Within DFT-LDA, Ni₂PtAgCu₄ [Pmm2, no. 25] (remark: doubtful: it includes the strain energy of another functional's geometry) is found to have a formation energy of 0.03 eV per atom.
Within PBEsol+DMFT, K₂MnH₆ [Fm-3m, no. 225] is found to have a largest lasting moment of a d shell in the paramagnet of 3.265 μB and a largest instantaneous moment of a d shell of 3.423 μB.
F_{S} (site 3 of 3) in enargite-type Cu₃SbS₄ (site fraction 1/16) was studied in r2SCAN meta-GGA, where its substitution energy equals -1.99 eV.
Within r2SCAN+rVV10, Mn substituting for Sb (3-fold site) in Sb2AsS2 [C2/m] (1 in 12) is found to have a net spin moment of the cell of 4 μB and a largest spin moment on one atom of 4.168 μB.
A neutral Ta vacancy (next to 4 Se and 2 Te) in Ta2Mo2Se7Te [Pm] (24-atom cell, from the pure elements) was studied in r2SCAN+D3(BJ), where its formation energy equals 4.17 eV.
Within PBEsol+SOC, Hg substituting for Ag in KAgF4 [I4/mcm] (1 in 4) is found to have a calculated widest gap near the Fermi level of 2.612 eV and a calculated gap between filled and empty levels of 0.443 eV.
Within r2SCAN0, a neutral Zn vacancy (site 1 of 2) in CdHgZnSe3 [P1] (24-atom cell) (remark: doubtful) is found to have a net spin moment of the cell of 0.500 μB and a largest spin moment on one atom of 0.145 μB.
Within DFT (PBEsol), V_{S}⁰ in a sheet of GaSF (48-atom supercell, referenced to the pure elements) is found to have a formation energy of 3.14 eV.